Compound & Symmetry & Functional & Remark & Energy of mixing from NaGaS2 and LiGaS2 in the I-42d structure [meV/atom] \\
\hline
tetragonal ordered Na0.5Li0.5GaS2 & I-4 & r2SCAN+D3(BJ) & doubtful: it includes the strain energy of another functional's geometry & 21.98 \\